Calculated properties

Compound; System; Method; Remark; E(+2/+1) − Ev, m-HfO2 [eV]
near-interface O vacancy with 2 Y replacing 2 adjacent Hf, for monoclinic HfO2(001) on amorphous SiO2; 0.2 Å from interface 1, on the monoclinic HfO2 side; DFT (r2SCAN); "one site in one model; a metastable level in HSE06; the defect moves or rebonds away from this site; involves a charge at which the stack's own anions bond to each other; the same calculation in HSE06 missed its lab check"; 0.74